With PET-OMAD-S (machine-learned potential), we obtain for ordered Mg0.75Zn0.25O (P4/nmm) (-1.5% biaxial strain parallel to (001)) an energy difference ΔE with respect to the unstrained lattice of 4.357 meV atom⁻¹ and a mean biaxial stress (tension positive) of -5.105 GPa.
Calculations on ordered Hg0.125Zn0.875Se (P3m1) with DFT-PBEsol (remark: without LO-TO splitting) yield an ω_max(Γ) of 242 cm-1.